Computed values

NaEu3O2F3 in R3m, rhombohedral by PBE -> largest atom-resolved magnetic moment 6.67 Bohr magnetons, spontaneous magnetization 1.65 T, energy of the lowest non-ferromagnetic order relative to the ferromagnetic state 0.0 meV per magnetic atom
SnO2 in Imm2, orthorhombic by DD-RSH-CAM with spin-orbit coupling -> calculated DD-RSH-CAM Eg(min. direct) − Eg(fundamental) 0.00 eV
Sr3Fe2O5Br2 in I4/mmm, tetragonal by r2SCAN+U+rVV10 -> net spin moment 0.00 μB/atom
Fe4HfN5 in R3m, rhombohedral by r2SCAN -> mean atomic volume 11.3 Å3/atom
orthorhombic LaFeO3 in Pnma by r2SCAN+U -> ρ 6.60 g/cm³ [experiment: density 6.656 g/cm³ (orthorhombic perovskite, Pbnm setting, X-ray density)]
Co9H in P-3m1, trigonal by r2SCAN -> net spin moment 0.00 μB/atom
Zr6InPb in Fm-3m, cubic by r2SCAN -> net spin moment 0.00 μB/atom
Ca2MnOsO6 in P21/c, monoclinic by r2SCAN+U -> mean atomic volume 11.4 Å3/atom